Compound, Space group, Functional, Result
Ca3Au4Ga7, C2/m, DFT-r2SCAN, density of states at the Fermi level 0.33 per eV per atom
double perovskite Ba2TmSbO6, -, DFT-r2SCAN, energy separation between the two highest valence bands 0.00 eV
Ce2Ni7-type Th2Co7, -, DFT-r2SCAN, Bader volume averaged over Th sites 20.4 Å^3; Bader volume averaged over Co sites 13.1 Å^3
BaCuP, P63/mmc, DFT-r2SCAN, reflectance at a wavelength of 450 nm 38 %; reflectance at a wavelength of 550 nm 40 %; reflectance at a wavelength of 633 nm 40 %; reflectance at a wavelength of 650 nm 40 %